crystal, symmetry, case, observed, theory, remark, result
CuGaOS, P21/c, "(110) surface, 8.9 Å film", -, WC, -, "theoretical direct gap Eg,dir 1.032 eV"
InRhZnZr, F-43m, "substitutional Ta on the Zr site, 1 in 8", -, GGA-PBEsol, -, DOS near EF (about ±0.4 eV) 0.319 states/eV per atom
I6Rb2Re(111) surface, Fm-3m, 13.0 Å film, -, DFT-LDA, not the ground state, total magnetic moment per atom 0.33 μB/atom
C3TaVW(11-20) surface, P3m1, 7.6 Å film, -, SG4, -, DOS near EF (about ±0.2 eV) 0.464 states/eV per atom
InGa4Sb5, Imm2, "(100) surface, 8.8 Å film", -, GGA-PBEsol, -, conduction band minimum below the vacuum level 4.00 eV
CrWCN, P3m1, "(11-20) surface, 4.2 Å film", -, GGA-PBEsol, -, DOS near EF (about ±0.2 eV) 0.678 states/eV per atom; spin polarization near the Fermi level 14.39 %; maximum local spin moment 0.403 Bohr magnetons
WIr, -, "(110) film, about 8 Å thick ({100} on the underlying cubic axes), with Ni for the outermost Ir", -, r²SCAN, -, work function φ 4.28 eV
Ge4Hf3Mo2Zr, Amm2, -, -, GGA-PBEsol, -, atomic volume 17.2 Å³/atom
CoCrGe, P6_3/mmc, -, -, HSE, -, DOS near EF (about ±0.4 eV) 0.480 states/eV per atom; spin polarization near the Fermi level -13.23 %; maximum local spin moment 3.365 Bohr magnetons
AsAuSr(110) surface, I4_1md, 7.7 Å film, -, DFT-LDA, -, conduction band minimum below the vacuum level 3.78 eV
HfNi4Si4Ti2Zr, Cm, -, -, GGA-PBEsol, -, DOS near EF (about ±0.4 eV) 0.694 states/eV per atom; enthalpy of mixing ΔH_mix from the Amm2 end members HfTiNi2Si2 and ZrTiNi2Si2 0.404 meV per atom
rhombohedral Bi2Se3, R-3m, "substitutional Be on the Bi site, 1 in 14", "undoped Bi2Se3 (tetradymite, R-3m): band gap = 0.27 eV (298 K)", PBEsol+D3(BJ), -, theoretical widest DOS gap near the Fermi level EF 0.664 eV; theoretical highest occupied to lowest unoccupied eigenvalue gap 0.000 eV